{"formula": "double perovskite NaLaMgWO6", "sg": "C2/m, No. 12", "xc": "HSE06", "electronic permittivity": 3.88, "refractive index": 1.97, "birefringence": 0.083, "reflectance below the gap": 0.107, "electronic polarisability [Å³ per formula unit]": 14.1}
{"formula": "cubic Rb3SbS3", "sg": "P213, No. 198", "xc": "HSE06", "electronic permittivity": 3.48, "refractive index": 1.87, "birefringence": 0.000, "reflectance below the gap": 0.091, "electronic polarisability [Å³ per formula unit]": 25.2}
{"formula": "Ba2Ag(BO3)2", "sg": "C2/m", "xc": "r2SCAN and HSE06", "electronic permittivity": 4.15, "ionic permittivity": 6.07, "refractive index": 2.04, "birefringence": 0.646, "reflectance below the gap": 0.117, "electronic polarisability [Å³ per formula unit]": 19.3}
{"formula": "tetragonal Rb3SiF7", "sg": "P4/mbm, No. 127", "xc": "HSE06", "electronic permittivity": 1.97, "refractive index": 1.40, "birefringence": 0.007, "reflectance below the gap": 0.028, "electronic polarisability [Å³ per formula unit]": 10.6}